First-principles data

* cubic perovskite BaFeO3: Meep, on r2SCAN wire-grid polarizer extinction ratio at 365 nm 6.4 dB, wire-grid polarizer transmittance at 365 nm 46 %
* intermetallic Pt3Cu4Zn (No. 47): DFT (r2SCAN) volume per atom 13.2 Å³/atom
* titanium platinum nitride (Ti3PtN) (No. 167): r2SCAN+rVV10 ρ_calc 8.66 g/cm3, energy relative to competing phases -45 meV atom⁻¹, cohesive energy 6.52 eV atom⁻¹, electronic DOS g(EF) 0.52 per eV per atom
* copper tantalum telluride (Cu3TaTe4) (No. 215): r2SCAN+rVV10 rigidity modulus 25 GPa, elastic modulus 61 GPa
* ordered Mg0.6Hg0.4Se (No. 5): DFT (r2SCAN) piezoelectric d coefficient for hydrostatic loading 0.0 pC/N, minimum principal piezoelectric strain coefficient for a field along the polar axis -4.4 pC/N, largest shear piezoelectric strain constant 10.7 pC/N, maximum thickness-shear electromechanical coupling coefficient k² 2.7 %, clamped piezoelectric film sensing FoM 2.7 GV/m
* Ba2ZnGe2O7 (P-421m): strained cells' levels (r2SCAN, without spin-orbit coupling) deformation potential Ξ of the conduction band 3.0 eV
* NaYGeO4 (No. 62), (010) face: DFT (r2SCAN) (remark: may be polar) surface energy σ 1.31 J m-2
* 4H-ZnS (P63mc): DFT (r2SCAN) bulk modulus B0 78 GPa; vs measured: ZnS (cubic, F-43m): bulk modulus 77.1 GPa
* intermetallic K2AgAu (No. 63), (010) face: DFT (r2SCAN) electron work function 2.06 eV
* magnesium beryllium selenide (MgBe2Se3) (No. 36), temperature: 300, mass of: Mg, mass: 112.4: Boltzmann equation in r2SCAN, with Mg's mass set to 112.4 directionally averaged κL at room temperature from the r2SCAN phonon BTE with one element's mass altered 11.30 W/(m·K), r2SCAN Boltzmann-transport lattice thermal conductivity κl along the best-conducting direction at room temperature after mass substitution on one element 12.06 W/(m·K), minimum over directions of the lattice thermal conductivity κl at room temperature from r2SCAN Boltzmann transport with mass substitution on one element 10.26 W/(m·K), lattice thermal conductivity anisotropy κ_max/κ_min at room temperature with one element's mass changed (BTE, r2SCAN) 1.17, orientationally averaged lattice thermal conductivity κl at room temperature with monoisotopic elements and mass substitution on one species (Peierls–Boltzmann equation, r2SCAN) 12.03 W/(m·K), mean phonon Γ/ω at room temperature (r2SCAN BTE, atomic mass of one species altered) 0.60 %
* lithium hafnium arsenide (Li2HfAs2) (No. 164): r2SCAN+rVV10 volume per atom 18.1 Å³/atom
* CuGaTeSe (No. 25): DFT (r2SCAN) volume per atom 24.5 Å³/atom
* yttrium indium nitride (Y3InN2) (No. 194): DFT-PBEsol minimum eigenvalue of the electron-phonon resistivity tensor ρe-ph at room temperature 18.69 micro-ohm cm, electrical resistivity anisotropy ratio (max/min) 15.38, Ziman resistivity ρe-ph at T = 77 K 5.04 micro-ohm cm, relative temperature coefficient of the electron-phonon resistivity, d(ln ρ)/dT, at room temperature 0.366 % per K, electron momentum relaxation time at room temperature (Drude model) 11.6 fs, PBEsol plasma energy 3.95 eV
* Cu4TeS3 (Pmn21), (010) surface: DFT (r2SCAN) electron work function 5.72 eV
* LiZn2InTe4 (I-42m): perturbation theory (r2SCAN) clamped-ion permittivity ε∞ used for AMSET transport calculations 7.3
* AgPtPS2 (No. 36), (150) face: r2SCAN+rVV10 surface energy σ 0.95 J m-2
* Sr3Ta6Si4O26 (No. 189), temperature: 300: Boltzmann equation in the hybrid HSE06 orientationally averaged κph at room temperature from the BTE with HSE06 force constants 1.39 W/(m·K), LTC in the most thermally resistive direction at room temperature from the phonon Boltzmann equation at the HSE06 level 1.05 W/(m·K), HSE06 Boltzmann-transport lattice thermal conductivity anisotropy (highest/lowest direction) at room temperature 1.96, mean relative phonon linewidth at room temperature (BTE, HSE06) 7.44 %, off-diagonal share of the lattice thermal conductivity at room temperature in an HSE06 BTE calculation 56.36 %
* Mg2Ga2SeS4 (No. 164): r2SCAN+rVV10 lattice contribution to the thermal conductivity along a at room temperature (Boltzmann transport, r2SCAN functional) 13.10 W/(m·K), b-axis lattice thermal conductivity at room temperature from the Boltzmann transport equation with r2SCAN 13.10 W/(m·K), MFP below which phonons contribute 50% of κ_lat at room temperature (r²SCAN, BTE) 43.4 nm, relative weight of four-phonon processes in the scattering of heat-conducting phonons at room temperature (r2SCAN Boltzmann transport) 6.5 %
* HgIn2O4 (Fd-3m), temperature: 300, grain: 20, mass of: Hg, mass: 65.0: Boltzmann equation in r2SCAN, with Hg's mass set to 65 share of κ_lat due to interband phonon tunnelling at room temperature (r2SCAN, Boltzmann equation, mass substitution on one element) 6.99 %, four-phonon scattering fraction for heat-carrying modes at room temperature from the Boltzmann transport equation with r2SCAN and an altered atomic mass for one element 11.2 %, mean free path Λ50 at which the normalized cumulative κ_lat reaches 0.5 (r²SCAN BTE, one element's mass modified, T = 300 K) 81.0 nm, a-axis lattice thermal conductivity κ_lat at room temperature with mass substitution on one element (r2SCAN, phonon BTE) 6.91 W/(m·K), κL along b at room temperature (r2SCAN, phonon BTE, modified mass for one element) 6.91 W/(m·K), phonon thermal conductivity in the c direction at room temperature from the BTE with r2SCAN force constants and one element assigned a different mass 6.91 W/(m·K)
* HoMg2Co9 (R-3m), (01-15) surface: DFT (r2SCAN) surface energy σ 1.93 J m-2
* intermetallic Sc2IrGa (No. 47), without spin polarization: DFT (r2SCAN) E_form -0.89 eV atom⁻¹
* intermetallic CaAl4 (No. 139), (110) face: DFT (r2SCAN) surface energy σ 0.85 J m-2
* Ba3Sr5MnTi7O24 (No. 8): r2SCAN+U thermal-conductivity-weighted median phonon mean free path Λ50 at room temperature (Boltzmann transport, r2SCAN with Hubbard U) 3.2 nm, Γ_4ph/Γ_total of heat-carrying phonons at room temperature (r2SCAN+U, BTE) 13.9 %
* orthorhombic BaSi2, temperature: 300, carriers: electrons, doping: 19: DFT (r2SCAN) AMSET-calculated n-type mobility at room temperature along the axis with the second-highest mobility 34 cm²/Vs, relative contribution of polar optical phonons to electron scattering in the pure crystal at room temperature 96 %, polar optical phonon scattering rate of electrons in the pure crystal at room temperature 72.4 per ps, μn from AMSET at room temperature and 10¹⁹ electrons/cm³ 53 cm²/Vs, n-type electrical conductivity from AMSET at a carrier density of 10¹⁹ cm⁻³ and T = 300 K 84 S/cm, AMSET-calculated best-axis power factor (PF) at room temperature, maximized over electron concentration 41.8 μW/(cm K²)
* copper chromium titanium selenide (CuCrTiSe4) (No. 74): DFT (r2SCAN) volume per atom 20.5 Å³/atom
* intermetallic Fe2MnAl (No. 139), (110) face: DFT (r2SCAN) electron work function 4.26 eV
* Na6TeO6 (No. 148): DFT (r2SCAN) theoretical smallest direct gap 2.74 eV
* orthorhombic GeSe, temperature: 300, bands: hse06, carriers: holes, doping: 19: AMSET without the carriers' screening of phonons (r2SCAN's bands fitted to HSE06's, with spin-orbit coupling) μp at room temperature from AMSET 34 cm²/Vs, hole mobility μh at room temperature along the second-highest-mobility axis (AMSET) 26 cm²/Vs, fraction of hole scattering due to polar phonons in the pure crystal at room temperature 91 %, polar optical phonon scattering rate of holes in the pure crystal at room temperature 50.3 per ps, hole drift mobility μ computed using AMSET at a carrier density of 10¹⁹ cm⁻³ and 300 K 25 cm²/Vs, AMSET electrical conductivity at room temperature for a hole concentration of 10¹⁹ cm⁻³ 41 S/cm; vs measured: hole mobility 128.6 cm²/(V s) (orthorhombic, p-type)
* Zn2Al4Si5O18 (No. 66): DFT (r2SCAN) MFP below which phonons contribute 50% of κ_lat at room temperature (r²SCAN, BTE) 31.5 nm, relative weight of four-phonon processes in the scattering of heat-conducting phonons at room temperature (r2SCAN Boltzmann transport) 11.5 %
* BZT (Ba3ZnTa2O9): DD-r2SCANH with spin-orbit coupling difference between the lowest direct and fundamental band gaps (E_dir − Eg) in DD-r2SCANH 0.12 eV
* ordered Mg0.5Zn0.5Se (No. 31): phonons at Γ and the response to a field (r2SCAN) ε_static as supplied to AMSET 8.0, effective polar-mode energy Epo 35 meV
* AgCu2TaS4 (P-42m): r2SCANh E_form -0.72 eV atom⁻¹